Computed values

Calculations on Ba$_{4}$Bi$_{5}$As$_{2}$ (No. 10) with r2SCAN+rVV10 yield a ΔE for the lowest-energy site swap of two unlike atoms of 0.24 eV.
With r²SCAN, we obtain for PaFe$_{2}$Ga$_{2}$C (No. 123) (elements: metals) a ΔE for the lowest-energy site swap of two unlike atoms of 2.08 eV.
Calculations on IrSiP (Pmn21) (elements: metals) with r²SCAN yield a ΔE for the lowest-energy site swap of two unlike atoms of 4.39 eV.
Calculations on ThAgPO (No. 129) (elements: metals) with r²SCAN yield a ΔE for the lowest-energy site swap of two unlike atoms of 5.91 eV.